| Compound | Symmetry | System | Theory | Remark | Isotropic ⁵⁷Fe hyperfine coupling a [MHz] | Axial ⁵⁷Fe hyperfine coupling b (A∥ = a + 2b) [MHz] |
|---|---|---|---|---|---|---|
| BN | F-43m, no. 216 | Fe dopant on a B site (FeB), charge 0, spin 5/2, about Td symmetry, nucleus: Fe with 4 N at 1.81 Å, part of the defect and with the most spin | HSE06 | transition-metal guests' couplings missed their lab check; the orbital term is left out, and may be large | -12.7 | 0.00 |
| wurtzite GaN | - | Fe–Be complex (FeGa–BeGa), charge -1, spin 5/2, about C1 symmetry, nucleus: Fe with 4 N at 1.95 to 1.99 Å, part of the defect and with the most spin | HSE06 | transition-metal guests' couplings missed their lab check; the orbital term is left out, and may be large | -15.1 | 0.06 |